Computed values

Crystal, Case, Functional, Remark, W 4f7/2 core-level binding energy relative to EF (calibrated against one experimental peak) [eV], ΔEB(W 4f7/2) relative to the substrate line [eV]
clean W(110), "surface W atom (bonded to 10 W, and to Cl of the adsorbate; level with the adsorbate-free surface's top heavy atom; one of 8 alike) beside reacted Si(nPr)Cl3 (split into C3H7Si (on W) and 3 × Cl (on W)), coverage = 0.88/nm2", RPBE ΔSCF on r²SCAN+rVV10 geometries, "its lab check passed, but had no case like this; other products may be lower", 31.23, -0.16